Relaxed structures from a DFT study of Bi on Rh's site at the 1/2⟨110⟩ edge dislocation in Rh (Fm-3m)

They can include metastable forms and reference structures, such as a clean host or a free molecule. Learned potentials proposed many of the starting structures, and made any amorphous part.

The defect in the dipole's cell (BiRh743), relaxed in PBEsol with the first 506 atoms held:
744
Lattice="41.6992 0 0 0.0692 26.1953 2.3156 0 0 9.2623" pbc="T T T"
Rh 36.153 1.019 0.745
Rh 14 1.176 0.719
Rh 38.925 1.153 0.724
Rh 0.006 1.285 0.7
Rh 11.214 1.309 0.691
Rh 2.791 1.379 0.671
Rh 5.601 1.407 0.656
Rh 8.422 1.389 0.664
Rh 22.491 7.32 0.716
Rh 25.157 7.276 0.715
Rh 27.825 7.275 0.715
Rh 30.493 7.317 0.715
Rh 19.832 7.403 0.717
Rh 33.156 7.396 0.716
Rh 17.188 7.516 0.725
Rh 35.806 7.503 0.72
Rh 38.43 7.634 0.739
Rh 33.389 0.894 0.767
Rh 14.578 7.658 0.751
Rh 12.017 7.824 0.811
Rh 41.007 7.792 0.788
Rh 1.848 7.905 0.868
Rh 4.384 7.889 0.949
Rh 9.481 7.899 0.9
Rh 6.939 7.875 0.963
Rh 7.033 3.547 1.344
Rh 12.718 3.399 1.441
Rh 1.308 3.503 1.411
Rh 9.903 3.521 1.391
Rh 4.162 3.551 1.354
Rh 31.953 3.004 1.519
Rh 34.696 3.109 1.502
Rh 37.447 3.234 1.481
Rh 15.493 3.253 1.474
Rh 40.213 3.371 1.452
Rh 21.224 9.548 1.485
Rh 23.859 9.484 1.477
Rh 26.498 9.463 1.474
Rh 29.138 9.481 1.477
Rh 31.776 9.541 1.483
Rh 18.597 9.649 1.496
Rh 34.407 9.638 1.492
Rh 15.987 9.783 1.515
Rh 37.022 9.764 1.509
Rh 13.395 9.936 1.548
Rh 39.62 9.91 1.537
Rh 34.248 16.243 1.51
Rh 36.844 16.389 1.54
Rh 0.509 10.043 1.577
Rh 3.093 10.103 1.615
Rh 5.663 10.103 1.632
Rh 8.229 10.099 1.623
Rh 10.809 10.058 1.59
Rh 13.569 16.535 1.557
Rh 39.457 16.518 1.558
Rh 0.388 16.619 1.567
Rh 10.941 16.633 1.568
Rh 3.026 16.684 1.574
Rh 5.665 16.708 1.577
Rh 8.304 16.691 1.575
Rh 5.607 5.671 1.94
Rh 2.731 5.662 2.002
Rh 8.459 5.662 1.965
Rh 11.401 5.601 2.108
Rh 16.992 5.339 2.244
Rh 35.967 5.327 2.25
Rh 14.24 5.472 2.208
Rh 38.702 5.452 2.223
Rh 41.498 5.583 2.156
Rh 30.432 11.698 2.241
Rh 7.062 25.436 2.25
Rh 22.426 5.138 2.272
Rh 25.132 5.09 2.277
Rh 27.836 5.09 2.277
Rh 30.541 5.136 2.273
Rh 19.714 5.225 2.262
Rh 33.25 5.219 2.264
Rh 33.052 11.78 2.257
Rh 35.662 11.901 2.276
Rh 38.263 12.043 2.299
Rh 14.754 12.065 2.305
Rh 12.157 12.201 2.336
Rh 40.862 12.181 2.328
Rh 35.438 18.519 2.309
Rh 38.056 18.652 2.33
Rh 1.667 18.846 2.336
Rh 12.33 18.779 2.334
Rh 40.704 18.763 2.335
Rh 4.334 18.893 2.336
Rh 7.002 18.897 2.336
Rh 9.669 18.858 2.336
Rh 34.92 25 2.33
Rh 37.693 25.135 2.309
Rh 12.598 25.284 2.283
Rh 40.458 25.262 2.287
Rh 1.52 25.368 2.266
Rh 4.286 25.429 2.251
Rh 9.834 25.385 2.261
Rh 1.765 12.274 2.36
Rh 4.365 12.309 2.383
Rh 6.959 12.308 2.386
Rh 9.555 12.281 2.368
Rh 37.538 1.086 3.05
Rh 12.607 1.247 3.021
Rh 40.314 1.221 3.028
Rh 1.398 1.339 3
Rh 4.191 1.401 2.976
Rh 7.014 1.404 2.972
Rh 9.82 1.358 2.991
Rh 23.824 7.293 3.031
Rh 26.491 7.27 3.03
Rh 29.16 7.291 3.031
Rh 21.16 7.357 3.032
Rh 31.826 7.352 3.031
Rh 34.484 7.447 3.033
Rh 18.507 7.456 3.035
Rh 15.878 7.583 3.05
Rh 37.122 7.566 3.042
Rh 34.305 14.039 3.05
Rh 34.77 0.955 3.071
Rh 13.291 7.742 3.093
Rh 39.725 7.71 3.074
Rh 0.58 7.864 3.14
Rh 36.904 14.182 3.078
Rh 13.514 14.338 3.102
Rh 39.507 14.319 3.099
Rh 0.423 14.427 3.116
Rh 10.9 14.44 3.12
Rh 3.044 14.491 3.131
Rh 5.663 14.512 3.139
Rh 8.281 14.496 3.134
Rh 36.52 20.767 3.131
Rh 39.245 20.887 3.111
Rh 0.26 20.987 3.099
Rh 11.084 21.003 3.098
Rh 2.967 21.057 3.092
Rh 5.671 21.086 3.089
Rh 8.376 21.067 3.091
Rh 3.115 7.908 3.229
Rh 10.748 7.88 3.169
Rh 5.66 7.875 3.282
Rh 8.213 7.888 3.255
Rh 2.727 3.541 3.696
Rh 5.598 3.55 3.658
Rh 8.47 3.543 3.677
Rh 11.318 3.47 3.736
Rh 30.584 2.962 3.841
Rh 33.324 3.054 3.827
Rh 16.875 3.184 3.803
Rh 36.07 3.17 3.808
Rh 14.108 3.325 3.774
Rh 38.828 3.302 3.783
Rh 41.604 3.441 3.75
Rh 22.541 9.511 3.796
Rh 25.179 9.468 3.791
Rh 27.818 9.467 3.79
Rh 30.457 9.506 3.795
Rh 19.909 9.594 3.805
Rh 33.093 9.586 3.803
Rh 17.29 9.713 3.82
Rh 35.717 9.698 3.815
Rh 38.323 9.835 3.837
Rh 14.689 9.859 3.846
Rh 35.545 16.317 3.842
Rh 1.567 23.199 3.843
Rh 9.782 23.215 3.841
Rh 4.304 23.256 3.836
Rh 7.043 23.263 3.835
Rh 12.102 10.006 3.884
Rh 40.914 9.983 3.872
Rh 1.802 10.084 3.913
Rh 4.38 10.106 3.942
Rh 6.945 10.101 3.946
Rh 9.517 10.087 3.924
Rh 38.149 16.457 3.866
Rh 12.256 16.589 3.879
Rh 40.77 16.573 3.879
Rh 1.706 16.656 3.886
Rh 4.346 16.701 3.892
Rh 6.985 16.704 3.892
Rh 9.623 16.667 3.887
Rh 35.018 22.852 3.903
Rh 37.778 22.985 3.877
Rh 12.524 23.124 3.856
Rh 40.526 23.104 3.858
Rh 9.921 5.642 4.338
Rh 4.181 5.672 4.271
Rh 7.027 5.668 4.258
Rh 1.252 5.631 4.398
Rh 15.623 5.404 4.545
Rh 12.839 5.542 4.488
Rh 40.089 5.519 4.515
Rh 23.779 5.109 4.591
Rh 26.484 5.084 4.593
Rh 29.188 5.107 4.591
Rh 21.071 5.178 4.583
Rh 31.895 5.173 4.585
Rh 18.355 5.279 4.57
Rh 34.607 5.27 4.573
Rh 37.33 5.388 4.554
Rh 31.743 11.733 4.564
Rh 34.359 11.836 4.581
Rh 16.052 11.989 4.606
Rh 36.964 11.971 4.602
Rh 13.456 12.138 4.636
Rh 39.562 12.115 4.629
Rh 34.145 18.441 4.602
Rh 36.742 18.589 4.638
Rh 39.378 18.711 4.65
Rh 36.308 25.068 4.635
Rh 13.981 25.221 4.61
Rh 39.076 25.2 4.614
Rh 0.14 25.319 4.592
Rh 11.216 25.34 4.587
Rh 2.901 25.405 4.573
Rh 5.673 25.44 4.565
Rh 8.449 25.417 4.569
Rh 0.464 12.235 4.659
Rh 10.856 12.248 4.668
Rh 3.066 12.298 4.689
Rh 5.662 12.311 4.703
Rh 8.256 12.3 4.695
Rh 0.334 18.808 4.651
Rh 11.001 18.823 4.651
Rh 3 18.874 4.652
Rh 5.669 18.9 4.652
Rh 8.336 18.883 4.652
Rh 33.53 24.933 4.658
Rh 0.006 1.285 5.331
Rh 11.214 1.309 5.322
Rh 2.791 1.379 5.302
Rh 5.601 1.407 5.287
Rh 8.422 1.389 5.295
Rh 22.491 7.32 5.347
Rh 25.157 7.276 5.346
Rh 27.825 7.275 5.346
Rh 30.493 7.317 5.347
Rh 19.832 7.403 5.348
Rh 33.156 7.396 5.347
Rh 33.389 0.894 5.398
Rh 36.153 1.019 5.376
Rh 14 1.176 5.35
Rh 38.925 1.153 5.355
Rh 17.188 7.516 5.356
Rh 35.806 7.503 5.351
Rh 38.43 7.634 5.37
Rh 14.578 7.658 5.382
Rh 12.017 7.824 5.443
Rh 41.007 7.792 5.419
Rh 33.005 13.975 5.351
Rh 35.604 14.11 5.38
Rh 14.817 14.272 5.407
Rh 38.204 14.253 5.405
Rh 12.208 14.394 5.427
Rh 40.813 14.378 5.423
Rh 1.733 14.465 5.44
Rh 9.59 14.474 5.443
Rh 37.885 20.829 5.435
Rh 40.603 20.94 5.42
Rh 1.614 21.026 5.41
Rh 9.729 21.04 5.409
Rh 12.44 20.958 5.419
Rh 4.32 21.077 5.406
Rh 7.023 21.083 5.405
Rh 1.848 7.905 5.5
Rh 9.481 7.899 5.531
Rh 4.354 14.506 5.452
Rh 6.972 14.509 5.454
Rh 35.145 20.702 5.464
Rh 4.384 7.889 5.58
Rh 6.939 7.875 5.594
Rh 1.308 3.503 6.042
Rh 7.033 3.547 5.975
Rh 9.903 3.521 6.022
Rh 4.162 3.551 5.985
Rh 34.696 3.109 6.133
Rh 37.447 3.234 6.112
Rh 15.493 3.252 6.105
Rh 12.718 3.399 6.072
Rh 40.213 3.371 6.083
Rh 21.224 9.548 6.116
Rh 23.859 9.484 6.108
Rh 26.498 9.463 6.105
Rh 29.138 9.481 6.108
Rh 31.776 9.541 6.114
Rh 18.597 9.649 6.127
Rh 34.407 9.638 6.123
Rh 15.987 9.783 6.147
Rh 37.022 9.764 6.14
Rh 34.248 16.243 6.141
Rh 5.673 23.266 6.15
Rh 31.953 3.004 6.15
Rh 13.395 9.936 6.179
Rh 39.62 9.91 6.169
Rh 0.509 10.043 6.208
Rh 3.093 10.103 6.246
Rh 10.809 10.058 6.221
Rh 36.844 16.389 6.171
Rh 13.569 16.535 6.188
Rh 39.457 16.518 6.189
Rh 0.388 16.619 6.198
Rh 10.941 16.633 6.199
Rh 3.026 16.684 6.205
Rh 5.665 16.708 6.208
Rh 8.304 16.691 6.206
Rh 36.4 22.92 6.205
Rh 39.153 23.047 6.183
Rh 0.198 23.155 6.166
Rh 2.935 23.233 6.154
Rh 8.413 23.245 6.153
Rh 11.152 23.174 6.163
Rh 5.663 10.103 6.263
Rh 8.229 10.099 6.254
Rh 2.731 5.662 6.633
Rh 5.607 5.671 6.571
Rh 8.459 5.662 6.597
Rh 11.401 5.601 6.739
Rh 14.24 5.472 6.839
Rh 41.498 5.583 6.787
Rh 22.426 5.138 6.903
Rh 25.132 5.09 6.908
Rh 27.836 5.09 6.908
Rh 30.541 5.136 6.904
Rh 19.714 5.225 6.893
Rh 33.25 5.219 6.895
Rh 16.992 5.339 6.875
Rh 35.967 5.327 6.881
Rh 38.702 5.452 6.854
Rh 30.432 11.698 6.872
Rh 33.052 11.78 6.888
Rh 35.662 11.901 6.907
Rh 38.263 12.043 6.93
Rh 14.754 12.065 6.936
Rh 35.438 18.519 6.94
Rh 37.693 25.135 6.94
Rh 12.598 25.284 6.914
Rh 40.458 25.262 6.919
Rh 1.52 25.368 6.897
Rh 4.286 25.429 6.883
Rh 7.062 25.436 6.881
Rh 9.834 25.385 6.892
Rh 12.157 12.201 6.967
Rh 40.862 12.181 6.959
Rh 1.765 12.274 6.991
Rh 4.365 12.309 7.014
Rh 6.959 12.308 7.017
Rh 9.555 12.281 6.999
Rh 38.056 18.652 6.961
Rh 1.667 18.846 6.967
Rh 12.33 18.779 6.965
Rh 40.704 18.763 6.967
Rh 4.334 18.893 6.967
Rh 7.002 18.897 6.967
Rh 9.669 18.858 6.967
Rh 34.92 25 6.961
Rh 1.398 1.339 7.631
Rh 4.191 1.401 7.607
Rh 7.014 1.404 7.603
Rh 9.82 1.358 7.622
Rh 34.77 0.955 7.702
Rh 37.538 1.086 7.681
Rh 12.607 1.247 7.652
Rh 40.314 1.221 7.659
Rh 23.824 7.293 7.662
Rh 26.491 7.27 7.661
Rh 29.16 7.291 7.662
Rh 21.16 7.357 7.663
Rh 31.826 7.352 7.662
Rh 34.484 7.447 7.663
Rh 18.507 7.456 7.666
Rh 15.878 7.583 7.681
Rh 37.122 7.566 7.673
Rh 13.291 7.742 7.723
Rh 39.725 7.71 7.705
Rh 34.305 14.039 7.682
Rh 36.904 14.182 7.709
Rh 13.514 14.338 7.733
Rh 39.507 14.319 7.73
Rh 0.423 14.427 7.747
Rh 39.245 20.887 7.742
Rh 0.26 20.987 7.73
Rh 11.084 21.003 7.729
Rh 2.967 21.057 7.723
Rh 5.671 21.086 7.721
Rh 8.376 21.067 7.722
Rh 0.58 7.864 7.771
Rh 10.748 7.88 7.8
Rh 10.9 14.44 7.751
Rh 3.044 14.491 7.762
Rh 5.663 14.512 7.77
Rh 8.281 14.496 7.765
Rh 36.52 20.767 7.763
Rh 3.115 7.909 7.86
Rh 5.66 7.875 7.913
Rh 8.213 7.888 7.885
Rh 2.727 3.541 8.327
Rh 5.598 3.55 8.288
Rh 8.47 3.543 8.308
Rh 16.874 3.183 8.434
Rh 36.07 3.17 8.439
Rh 14.108 3.325 8.405
Rh 38.828 3.302 8.414
Rh 41.604 3.441 8.381
Rh 11.318 3.469 8.366
Rh 22.541 9.511 8.427
Rh 25.179 9.468 8.421
Rh 27.818 9.467 8.421
Rh 30.457 9.506 8.426
Rh 19.909 9.594 8.436
Rh 33.093 9.586 8.434
Rh 35.717 9.698 8.446
Rh 30.584 2.962 8.472
Rh 33.324 3.054 8.457
Rh 17.29 9.713 8.451
Rh 38.323 9.835 8.468
Rh 14.689 9.859 8.477
Rh 12.102 10.006 8.515
Rh 40.914 9.983 8.503
Rh 1.802 10.084 8.544
Rh 35.545 16.317 8.473
Rh 38.149 16.457 8.497
Rh 12.256 16.589 8.51
Rh 40.77 16.573 8.51
Rh 1.706 16.656 8.517
Rh 4.346 16.701 8.523
Rh 6.985 16.704 8.523
Rh 9.623 16.667 8.518
Rh 35.018 22.852 8.534
Rh 37.778 22.985 8.508
Rh 12.524 23.124 8.487
Rh 40.526 23.104 8.489
Rh 1.567 23.199 8.474
Rh 9.782 23.215 8.472
Rh 4.304 23.256 8.467
Rh 7.043 23.263 8.466
Rh 4.38 10.106 8.573
Rh 6.945 10.101 8.577
Rh 9.517 10.087 8.555
Rh 4.181 5.672 8.902
Rh 7.027 5.668 8.889
Rh 1.251 5.631 9.029
Rh 9.921 5.642 8.969
Rh 12.839 5.542 9.119
Rh 40.089 5.519 9.145
Rh 23.779 5.109 9.221
Rh 26.484 5.084 9.224
Rh 29.188 5.107 9.222
Rh 21.071 5.178 9.214
Rh 31.895 5.173 9.216
Rh 18.355 5.279 9.201
Rh 34.607 5.27 9.204
Rh 15.623 5.404 9.176
Rh 37.33 5.388 9.185
Rh 31.743 11.733 9.195
Rh 34.359 11.836 9.212
Rh 16.052 11.989 9.237
Rh 36.964 11.971 9.233
Rh 34.145 18.441 9.233
Rh 13.981 25.221 9.241
Rh 39.076 25.2 9.245
Rh 0.14 25.319 9.223
Rh 11.216 25.34 9.218
Rh 2.901 25.405 9.204
Rh 5.673 25.44 9.196
Rh 8.449 25.417 9.2
Rh 13.456 12.138 9.266
Rh 39.562 12.115 9.259
Rh 0.464 12.235 9.29
Rh 10.856 12.248 9.299
Rh 3.066 12.298 9.32
Rh 5.662 12.311 9.334
Rh 8.256 12.3 9.326
Rh 36.742 18.589 9.269
Rh 39.378 18.711 9.28
Rh 0.334 18.808 9.282
Rh 11.001 18.823 9.282
Rh 3 18.874 9.282
Rh 5.669 18.9 9.283
Rh 8.336 18.883 9.282
Rh 33.53 24.933 9.288
Rh 36.308 25.068 9.266
Rh 33.005 13.975 9.982
Rh 35.604 14.11 10.011
Rh 14.817 14.272 10.038
Rh 38.204 14.253 10.035
Rh 1.614 21.026 10.041
Rh 9.729 21.04 10.04
Rh 12.44 20.958 10.05
Rh 4.32 21.078 10.036
Rh 7.023 21.083 10.036
Rh 12.208 14.394 10.057
Rh 40.813 14.378 10.054
Rh 1.733 14.465 10.071
Rh 4.354 14.506 10.083
Rh 6.972 14.509 10.085
Rh 9.59 14.474 10.074
Rh 35.145 20.702 10.095
Rh 37.885 20.829 10.066
Rh 40.603 20.94 10.051
Rh 36.4 22.92 10.836
Rh 39.153 23.047 10.813
Rh 0.198 23.155 10.796
Rh 2.935 23.233 10.785
Rh 8.413 23.245 10.784
Rh 11.152 23.174 10.794
Rh 5.673 23.266 10.781
Rh 16.773 1.042 0.74
Rh 25.081 0.729 0.786
Rh 27.864 0.74 0.794
Rh 22.316 0.792 0.772
Rh 30.634 0.8 0.786
Rh 19.546 0.909 0.755
Rh 23.948 16.049 1.445
Rh 26.516 16.042 1.427
Rh 29.084 16.054 1.44
Rh 23.739 2.927 1.522
Rh 26.476 2.901 1.527
Rh 29.215 2.932 1.527
Rh 21 3.009 1.511
Rh 18.251 3.123 1.496
Rh 21.36 16.1 1.481
Rh 31.664 16.114 1.474
Rh 18.778 16.261 1.517
Rh 16.183 16.407 1.543
Rh 25.27 18.248 2.135
Rh 27.803 18.258 2.118
Rh 22.574 11.698 2.245
Rh 25.195 11.656 2.234
Rh 27.814 11.656 2.232
Rh 22.697 18.192 2.228
Rh 30.332 18.255 2.185
Rh 19.956 11.787 2.262
Rh 17.351 11.917 2.28
Rh 20.174 18.379 2.27
Rh 32.867 18.362 2.259
Rh 17.596 18.537 2.314
Rh 14.975 18.668 2.33
Rh 20.895 24.903 2.347
Rh 18.123 25.028 2.322
Rh 15.359 25.16 2.303
Rh 23.723 24.769 2.36
Rh 26.581 24.78 2.395
Rh 29.373 24.798 2.38
Rh 32.148 24.879 2.354
Rh 15.386 1.109 3.045
Rh 26.51 13.845 2.986
Rh 21.31 13.922 3.029
Rh 23.914 13.858 2.998
Rh 29.106 13.862 2.995
Rh 31.706 13.922 3.021
Rh 23.698 0.748 3.097
Rh 26.471 0.724 3.107
Rh 20.933 0.844 3.08
Rh 29.251 0.764 3.108
Rh 32.013 0.843 3.093
Rh 18.16 0.974 3.064
Rh 18.713 14.055 3.057
Rh 16.117 14.201 3.081
Rh 19.234 20.655 3.148
Rh 16.494 20.787 3.121
Rh 13.787 20.905 3.107
Rh 33.763 20.636 3.172
Rh 22.062 20.512 3.328
Rh 30.908 20.531 3.291
Rh 28.004 20.489 3.411
Rh 25.199 20.481 3.47
Rh 27.797 16.047 3.748
Rh 25.107 2.908 3.84
Rh 27.844 2.91 3.843
Rh 22.371 2.964 3.832
Rh 19.628 3.063 3.819
Rh 25.231 16.049 3.752
Rh 22.657 16.056 3.789
Rh 30.373 16.074 3.771
Rh 20.071 16.182 3.817
Rh 32.956 16.173 3.808
Rh 17.483 16.336 3.848
Rh 14.879 16.475 3.867
Rh 20.777 22.734 3.919
Rh 32.251 22.719 3.935
Rh 18.012 22.878 3.89
Rh 15.262 23.008 3.872
Rh 23.65 22.592 3.967
Rh 26.594 22.623 4.016
Rh 29.438 22.631 3.984
Rh 26.526 18.272 4.426
Rh 26.504 11.652 4.547
Rh 29.065 18.249 4.461
Rh 23.979 18.265 4.465
Rh 31.596 18.294 4.54
Rh 21.265 11.737 4.57
Rh 23.885 11.672 4.555
Rh 29.124 11.67 4.552
Rh 18.652 11.849 4.586
Rh 21.445 18.289 4.557
Rh 18.893 18.463 4.613
Rh 16.291 18.605 4.639
Rh 13.655 18.727 4.648
Rh 19.517 24.956 4.65
Rh 16.742 25.094 4.628
Rh 25.129 24.748 4.682
Rh 22.319 24.815 4.654
Rh 27.974 24.774 4.706
Rh 30.76 24.829 4.683
Rh 25.213 13.85 5.303
Rh 27.807 13.849 5.303
Rh 22.613 13.887 5.328
Rh 30.405 13.885 5.322
Rh 25.083 0.729 5.418
Rh 27.863 0.738 5.424
Rh 22.312 0.794 5.403
Rh 30.632 0.798 5.417
Rh 19.547 0.907 5.385
Rh 16.775 1.04 5.37
Rh 20.011 13.986 5.359
Rh 17.415 14.128 5.385
Rh 17.848 20.723 5.446
Rh 15.143 20.848 5.429
Rh 20.572 20.581 5.479
Rh 32.35 20.576 5.534
Rh 23.672 20.501 5.728
Rh 26.617 20.492 5.74
Rh 29.451 20.503 5.677
Rh 21.001 3.009 6.142
Rh 18.252 3.123 6.127
Rh 26.517 16.048 6.062
Rh 21.364 16.118 6.117
Rh 23.951 16.051 6.08
Rh 29.084 16.055 6.071
Rh 31.664 16.114 6.105
Rh 18.779 16.263 6.149
Rh 23.74 2.928 6.154
Rh 26.475 2.9 6.158
Rh 29.215 2.932 6.158
Rh 16.184 16.408 6.175
Rh 22.187 22.642 6.228
Rh 19.391 22.813 6.223
Rh 33.638 22.784 6.233
Rh 16.635 22.946 6.197
Rh 13.889 23.069 6.178
Rh 25.132 22.601 6.313
Rh 28.019 22.626 6.321
Rh 30.85 22.665 6.273
Rh 25.252 18.272 6.742
Rh 27.8 18.26 6.749
Rh 22.719 18.248 6.816
Rh 30.331 18.255 6.816
Rh 22.574 11.697 6.877
Rh 25.195 11.656 6.865
Rh 27.814 11.656 6.863
Rh 19.957 11.788 6.892
Rh 17.351 11.918 6.911
Rh 20.182 18.386 6.909
Rh 32.866 18.362 6.89
Rh 17.598 18.538 6.945
Rh 15.359 25.16 6.934
Rh 14.976 18.669 6.961
Rh 23.719 24.782 6.973
Rh 26.548 24.758 7.011
Rh 29.368 24.794 7.01
Rh 20.922 24.881 6.965
Rh 32.147 24.877 6.985
Rh 18.128 25.026 6.953
Rh 26.51 13.845 7.616
Rh 23.913 13.859 7.628
Rh 29.105 13.863 7.627
Rh 23.697 0.748 7.726
Rh 26.47 0.725 7.735
Rh 20.929 0.849 7.709
Rh 29.251 0.764 7.737
Rh 32.013 0.843 7.723
Rh 18.16 0.974 7.693
Rh 15.386 1.11 7.676
Rh 21.311 13.924 7.658
Rh 31.706 13.923 7.652
Rh 18.713 14.057 7.688
Rh 16.117 14.201 7.712
Rh 16.492 20.787 7.749
Rh 13.784 20.905 7.738
Rh 21.953 20.503 7.798
Rh 33.762 20.636 7.804
Rh 19.217 20.66 7.772
Rh 30.908 20.531 7.918
Rh 25.212 20.497 8.016
Rh 28.02 20.494 8.029
Rh 25.238 16.032 8.382
Rh 27.8 16.05 8.378
Rh 22.654 16.066 8.409
Rh 30.374 16.075 8.402
Rh 20.07 16.181 8.445
Rh 32.957 16.172 8.439
Rh 25.108 2.906 8.472
Rh 27.846 2.911 8.474
Rh 22.371 2.962 8.464
Rh 19.626 3.065 8.451
Rh 17.483 16.337 8.479
Rh 14.879 16.474 8.498
Rh 23.615 22.639 8.526
Rh 20.794 22.735 8.549
Rh 18.008 22.879 8.524
Rh 15.259 23.008 8.502
Rh 26.589 22.622 8.642
Rh 29.443 22.634 8.617
Rh 32.25 22.719 8.566
Rh 23.992 18.228 9.075
Rh 29.067 18.249 9.094
Rh 26.526 18.273 9.052
Rh 21.264 11.737 9.2
Rh 23.885 11.672 9.185
Rh 26.505 11.65 9.178
Rh 29.125 11.669 9.183
Rh 18.652 11.847 9.217
Rh 21.449 18.289 9.19
Rh 31.597 18.293 9.171
Rh 18.894 18.468 9.245
Rh 16.29 18.605 9.271
Rh 13.655 18.727 9.279
Rh 25.125 24.749 9.318
Rh 22.318 24.823 9.295
Rh 27.968 24.774 9.329
Rh 30.76 24.83 9.314
Rh 19.518 24.956 9.275
Rh 16.742 25.094 9.259
Rh 25.214 13.844 9.936
Rh 27.808 13.847 9.934
Rh 22.613 13.885 9.958
Rh 30.406 13.884 9.954
Rh 20.01 13.98 9.989
Rh 17.415 14.128 10.016
Rh 20.541 20.571 10.1
Rh 17.831 20.722 10.078
Rh 15.14 20.849 10.059
Rh 32.345 20.578 10.167
Bi 23.617 20.54 10.319
Rh 29.469 20.506 10.306
Rh 26.674 20.489 10.363
Rh 19.381 22.808 10.849
Rh 16.632 22.947 10.828
Rh 13.888 23.069 10.81
Rh 28.029 22.63 10.95
Rh 22.128 22.71 10.897
Rh 30.854 22.67 10.907
Rh 33.639 22.785 10.864
Rh 25.21 22.651 10.973
